Computed values

warwickite MgGaO(BO₃)
functional: r²SCAN
mean Bader basin volume (Mg): 4.6 Å³
mean Bader basin volume (Ga): 7.1 Å³
mean Bader basin volume (B): 1.5 Å³
mean Bader basin volume (O): 13.1 Å³

Ba₂Bi (space group Pnma, #62)
functional: r²SCAN+rVV10
mean Bader basin volume (Ba): 35.8 Å³
mean Bader basin volume (Bi): 58.3 Å³

La8GeSb3Te4 (space group R-3m)
functional: r²SCAN+rVV10
mean Bader basin volume (La): 24.6 Å³
mean Bader basin volume (Ge): 39.0 Å³
mean Bader basin volume (Sb): 43.7 Å³
mean Bader basin volume (Te): 43.9 Å³

Na₃LiU₂Se₆ (space group C2/m, #12)
functional: r²SCAN+rVV10
mean Bader basin volume (Na): 9.5 Å³
mean Bader basin volume (Li): 4.3 Å³
mean Bader basin volume (U): 20.6 Å³
mean Bader basin volume (Se): 37.7 Å³

Y8ZnAl2 (space group C2/m)
functional: r²SCAN
mean Bader basin volume (Y): 23.2 Å³
mean Bader basin volume (Zn): 39.3 Å³
mean Bader basin volume (Al): 41.4 Å³

SrScZn₄ (space group P6/mmm, #191)
functional: r²SCAN
mean Bader basin volume (Sr): 21.4 Å³
mean Bader basin volume (Sc): 11.9 Å³
mean Bader basin volume (Zn): 22.9 Å³

K₂PbO₃ (space group Cmc2₁, #36)
functional: r²SCAN
mean Bader basin volume (K): 20.2 Å³
mean Bader basin volume (Pb): 17.3 Å³
mean Bader basin volume (O): 17.8 Å³

CsSn₂(AsO₄)₃ (space group R-3c, #167)
functional: r²SCAN
mean Bader basin volume (Cs): 33.9 Å³
mean Bader basin volume (Sn): 9.7 Å³
mean Bader basin volume (As): 7.5 Å³
mean Bader basin volume (O): 16.5 Å³

LiGa(SO₄)₂ (space group C2/m, #12)
functional: r²SCAN
mean Bader basin volume (Li): 3.4 Å³
mean Bader basin volume (Ga): 6.8 Å³
mean Bader basin volume (S): 3.5 Å³
mean Bader basin volume (O): 14.3 Å³

CrTa2O6 (space group P-1)
functional: r²SCAN+U
mean Bader basin volume (Cr): 9.4 Å³
mean Bader basin volume (Ta): 9.1 Å³
mean Bader basin volume (O): 12.8 Å³

Cs2B12Cl12 (space group Fm-3)
functional: r²SCAN+rVV10
mean Bader basin volume (Cs): 39.9 Å³
mean Bader basin volume (B): 5.7 Å³
mean Bader basin volume (Cl): 32.0 Å³

Sr₃Fe₂N₄ (space group Pnna, #52)
functional: r²SCAN
mean Bader basin volume (Sr): 17.6 Å³
mean Bader basin volume (Fe): 10.5 Å³
mean Bader basin volume (N): 16.6 Å³

Ba₂CuFe₂F₁₄ (space group C2/c, #15)
functional: r²SCAN+U
mean Bader basin volume (Ba): 24.0 Å³
mean Bader basin volume (Cu): 7.2 Å³
mean Bader basin volume (Fe): 6.8 Å³
mean Bader basin volume (F): 14.1 Å³

SrIrGa₅ (space group P4/mmm, #123)
functional: r²SCAN
mean Bader basin volume (Sr): 16.7 Å³
mean Bader basin volume (Ir): 23.6 Å³
mean Bader basin volume (Ga): 19.3 Å³

Ni₂₁Al₂B₆ (space group Fm-3m, #225)
functional: r²SCAN
mean Bader basin volume (Ni): 10.6 Å³
mean Bader basin volume (Al): 6.2 Å³
mean Bader basin volume (B): 7.0 Å³

Ba₂PdZn₅ (space group Cmcm, #63)
functional: r²SCAN
mean Bader basin volume (Ba): 26.4 Å³
mean Bader basin volume (Pd): 29.5 Å³
mean Bader basin volume (Zn): 20.5 Å³

TiVAl₂ (space group P4/mmm, #123)
functional: r²SCAN
mean Bader basin volume (Ti): 12.0 Å³
mean Bader basin volume (V): 15.0 Å³
mean Bader basin volume (Al): 17.3 Å³

Rh2TiAl (space group I4/mmm)
functional: r²SCAN
mean Bader basin volume (Rh): 20.4 Å³
mean Bader basin volume (Ti): 9.0 Å³
mean Bader basin volume (Al): 6.4 Å³

Sc₃Ge₂S (space group Immm, #71)
functional: r²SCAN
mean Bader basin volume (Sc): 11.4 Å³
mean Bader basin volume (Ge): 29.7 Å³
mean Bader basin volume (S): 25.7 Å³

Na₂LiGaP₂ (space group Cmce, #64)
functional: r²SCAN
mean Bader basin volume (Na): 10.0 Å³
mean Bader basin volume (Li): 3.4 Å³
mean Bader basin volume (Ga): 15.1 Å³
mean Bader basin volume (P): 37.3 Å³

C₃₈H₃₄N₆O₂ (space group P-1, #2)
functional: r²SCAN+rVV10
mean Bader basin volume (C): 10.3 Å³
mean Bader basin volume (H): 6.2 Å³
mean Bader basin volume (O): 16.3 Å³
mean Bader basin volume (N): 18.9 Å³

Cs₂Ce₃S₆ (space group C2/m, #12)
functional: r²SCAN+rVV10
mean Bader basin volume (Cs): 38.5 Å³
mean Bader basin volume (Ce): 19.8 Å³
mean Bader basin volume (S): 34.7 Å³

Mo₂Cu₃Ga₈ (space group I-43d, #220)
functional: r²SCAN
mean Bader basin volume (Mo): 16.1 Å³
mean Bader basin volume (Cu): 14.0 Å³
mean Bader basin volume (Ga): 17.1 Å³

Ta₈N (space group P4₂/mnm, #136)
functional: r²SCAN
mean Bader basin volume (Ta): 17.4 Å³
mean Bader basin volume (N): 10.1 Å³